Calculated properties

rev-vdW-DF2 gives the N/Rh(100) penetration TS (5.2×10¹⁴ N atoms/cm² adlayer (3 per cell), weakest-bound atom, others on the surface, between most stable sites at ≤ 2.15 Å and 2.15–4.3 Å depth) a vibrational wavenumber of N in the frozen host (lower of two modes normal to the path) of 578 cm-1 and a wavenumber ν̃ of the higher of two localised N modes across the path in a static lattice of 755 cm-1.
rev-vdW-DF2 gives subsurface interstitial N under the Sc-terminated ScSi(010) surface (axes c < a < b, the most weakly bound atom of an adsorbed layer of 10.3 N atoms/nm² (6 per cell), with the others left on the surface, most stable site up to 2.15 Å deep) a lowest of the three vibrational frequencies of N (host atoms fixed) of 335 cm-1, a middle of the three vibrational frequencies of N (host atoms fixed) of 465 cm-1 and a highest of three vibrational eigenfrequencies with only the N atom free to move of 723 cm-1.
rev-vdW-DF2 predicts that subsurface N_i in NiSi₂(111) (Si termination) (3 N adatoms per cell (5.9 nm⁻²), the most weakly bound one moved to its preferred subsurface site no deeper than 2.58 Å while the rest remain adsorbed) (remark: the layer reconstructs the surface, and other reconstructions may be lower) has a lowest of the three vibrational frequencies of N (host atoms fixed) of 388 cm-1, a middle of the three vibrational frequencies of N (host atoms fixed) of 625 cm-1 and a highest of three vibrational eigenfrequencies with only the N atom free to move of 688 cm-1.
rev-vdW-DF2 gives N/RuAl(110) (Al–Ru-terminated surface) (N at its most stable site, 1.3 atoms/nm²) a lowest of the three vibrational frequencies of N (host atoms fixed) of 298 cm-1, a middle of the three vibrational frequencies of N (host atoms fixed) of 537 cm-1 and a highest of three vibrational eigenfrequencies with only the N atom free to move of 584 cm-1.
rev-vdW-DF2 predicts that the transition state for diffusion of N into the Al-terminated γ-TiAl(110) surface (indices of the four-atom cell, the most weakly bound atom of an adsorbed layer of 4.4 N atoms/nm² (3 per cell), with the others left on the surface, between its most stable site up to 2.15 Å deep and that 2.15 to 5 Å deep) has a vibrational wavenumber of N in the frozen host (lower of two modes normal to the path) of 493 cm-1 and a wavenumber ν̃ of the higher of two localised N modes across the path in a static lattice of 563 cm-1.
rev-vdW-DF2 gives N at a subsurface interstitial site of Ru(101̄1) (1.5 N atoms/nm², lowest-energy site 2.15–4.3 Å below the surface) a lowest of the three vibrational frequencies of N (host atoms fixed) of 424 cm-1, a middle of the three vibrational frequencies of N (host atoms fixed) of 535 cm-1 and a highest of three vibrational eigenfrequencies with only the N atom free to move of 535 cm-1.
rev-vdW-DF2 gives N/TiSi(210) (Si–Ti-terminated surface) (axes b < c < a, 1.0 N atoms/nm², most stable site) a lowest of the three vibrational frequencies of N (host atoms fixed) of 418 cm-1, a middle of the three vibrational frequencies of N (host atoms fixed) of 497 cm-1 and a highest of three vibrational eigenfrequencies with only the N atom free to move of 543 cm-1.
rev-vdW-DF2 gives subsurface interstitial N under the Al-terminated NiAl(100) surface (1.5 N atoms/nm², most stable site up to 2.15 Å deep) a lowest of the three vibrational frequencies of N (host atoms fixed) of 494 cm-1, a middle of the three vibrational frequencies of N (host atoms fixed) of 523 cm-1 and a highest of three vibrational eigenfrequencies with only the N atom free to move of 531 cm-1.
rev-vdW-DF2 predicts that subsurface interstitial N under the Cu(111) surface (the most weakly bound atom of an adsorbed layer of 5.9 N atoms/nm² (3 per cell), with the others left on the surface, most stable site 2.15 to 4.3 Å deep) (remark: this atom moved to a lower site on the surface, so it may no longer be the most weakly bound; a whole plane shifted sideways, so it may depend on the slab's size) has a lowest of the three vibrational frequencies of N (host atoms fixed) of 378 cm-1, a middle of the three vibrational frequencies of N (host atoms fixed) of 454 cm-1 and a highest of three vibrational eigenfrequencies with only the N atom free to move of 531 cm-1.